Computed values

hybrid DFT (HSE06) predicts that Tl3Tm2ScTe6 (C2/m, monoclinic) (remark: 4f levels left out) has a theoretical band gap of 0.8 eV. DFT (r2SCAN) gives Y5SiS4 (I4/m, tetragonal) a theoretical band gap of 0.0 eV. hybrid DFT (HSE06) predicts that Sn3Se2S (Immm, orthorhombic) has a theoretical band gap of 0.0 eV. DFT (r2SCAN) gives Ni2PtSn (P4/mmm) a theoretical band gap of 0.0 eV.